Computed values

monoclinic ScFe3O6 [C2/c, #15] was studied in r2SCANh, where its calculated band gap equals 2.79 eV. Within DFT (r2SCAN), hexagonal Zn11Pd [P63/mmc, #194] is found to have a calculated band gap of 0.00 eV. orthorhombic TcMnO3 [Pnma, #62] was studied in DFT (r2SCAN), where its calculated band gap equals 0.67 eV. Within hybrid DFT (HSE06), monoclinic ZnHg2O2 [C2, #5] is found to have a calculated band gap of 0.25 eV. Within DFT (r2SCAN), monoclinic ScLaSr2O5 [C2, #5] is found to have a calculated band gap of 4.02 eV. Within DFT (r2SCAN), orthorhombic AlFeMn2Ti2 [Cmcm, #63] is found to have a calculated band gap of 0.00 eV. Within HSE06+D3, C24H20O2N8S16 [P-1] is found to have a calculated band gap of 0.69 eV. Ag2Mn4GeTe3 [P-4m2] was studied in hybrid DFT (HSE06), where its calculated band gap equals 0.00 eV.